First-principles data

Task: estimate the vdW-DF-C09 result for neutral oxygen at an interstitial site (O_i) in CuCr2S4 (I4_1/amd) (28-site supercell, all Δμ = 0 relative to the elemental phases) (remark: doubtful: it includes the strain energy of another functional's geometry).
Answer: E_f -0.29 eV

Q: What does rSCAN give for the neutral gallium vacancy (V_Ga) (site 2 of 6) in Ga6N5P (Cm) (24-site supercell, all Δμ = 0 relative to the elemental phases) (remark: doubtful: it includes the strain energy of another functional's geometry)?
A: The E_f is 6.64 eV.